Computed values

Q: What does transition-state theory on optB88-vdW//r2SCAN+rVV10 give for tetrakis(dimethylamido)hafnium adsorbed on a full inhibitor layer of methanesulfonic acid (bound by MeSO3H → CH3SO3* + ½ H2; 5.7 per nm²) on clean (0001) facet of Ru (1.57 nm² of surface per supercell) (remark: not checked against measurements; with estimated vibrations)?
A: The log10 of the rate constant of molecular desorption in s⁻¹ (150 °C) is 10.2, the log10 of the rate constant of molecular desorption in s⁻¹ (250 °C) is 11.9 and the log10 of the rate constant of molecular desorption in s⁻¹ (350 °C) is 13.0.

Q: What does LDA give for tetragonal Hf0.5Zr0.5O2 (P42/nmc) (on a (001) polar-phase template at -1% epitaxial strain, in its own energetically favored orientation, one Hf16Zr16O64 quasirandom configuration) (remark: not checked against measurements)?
A: The mean optical permittivity is 5.40.